DFT results

DFT (r2SCAN) gives MoTa3 (#65) a hyperbolic bandwidth of 0.00 eV and an average interband ε₂ between 800 and 2500 nm of 31.
DFT (r2SCAN) predicts that Zr8C3O2 (#12) has a density of states at the Fermi energy of 0.50 per eV per atom.
DFT (r2SCAN) gives Pd3Mg2Si2 (#160) a shortest Pd–Si distance of 2.51 Å and a shortest Mg–Pd distance of 2.53 Å.
DFT (r2SCAN) predicts that W8Fe (I4/mmm) has an average Bader volume of W of 16.0 Å³ and an average Bader volume of Fe of 11.9 Å³.
DFT (r2SCAN) predicts that Li2PdAuCd4 (P4/mmm) has a Pd 4d electron count per atom (filled states) of 9.6, an occupied Pd 4d band centre relative to EF of -2.90 eV, an Au 5d electron count per atom (filled states) of 9.8, an occupied Au 5d band centre relative to EF of -4.78 eV, a Cd 4d electron count per atom (filled states) of 10 and an occupied Cd 4d band centre relative to EF of -9.16 eV.
r²SCAN+rVV10 shifted to the HSE06 gap gives ordered CsI0.6Br0.4 (#12) a static refractive index n(0) of 1.67, an optical dielectric constant of 2.80, a n(589 nm) of 1.71, a birefringence in the long-wavelength limit of 0.002, a refractive-index anisotropy at 589 nm of 0.003 and a reciprocal dispersive power of 30.
DFT (r2SCAN) gives InZn2Sc (#63) (remark: elastically unstable) a ρ of 6.64 g/cm^3.
DFT (r2SCAN) predicts that Cu5Ir (#12) has a total magnetic moment per atom of 0.07 μ_B/atom.